* reduced-density amorphous InGaZnO₄ (ρ = 4.75 g cm⁻³), mean spectrum of 8 random O atoms, quenched structure 3, no defects, broadening of 1 eV, energy axis shifted so the ZnO peak matches experiment: r2SCAN with half a core hole (remark: not checked against measurements; a learned potential made the glass) peak cross-section of the O K-edge absorption (the only peak) 0.97 Mb